Computed values

At the r2SCAN meta-GGA level, orthorhombic molybdenum phosphide (space group #62) shows a Drude plasma energy of 3.5 eV, a square root of the mean-square Fermi velocity of 0.38 ×10⁶ m/s, a logarithmic average phonon frequency ω_log of 24 meV, an Allen–Dynes root-mean-square phonon frequency ω2 of 27 meV, an electron-phonon coupling constant λ times mean square phonon energy of 340 meV² and a phonon energy at which the cumulative electron-phonon coupling λ(ω) reaches half its total of 23 meV.
At the r2SCAN meta-GGA level, orthorhombic Rh2B (space group #62) shows a Drude plasma energy of 3.3 eV, a square root of the mean-square Fermi velocity of 0.26 ×10⁶ m/s, a logarithmic average phonon frequency ω_log of 16 meV, an Allen–Dynes root-mean-square phonon frequency ω2 of 23 meV, an electron-phonon coupling constant λ times mean square phonon energy of 290 meV² and a phonon energy at which the cumulative electron-phonon coupling λ(ω) reaches half its total of 16 meV.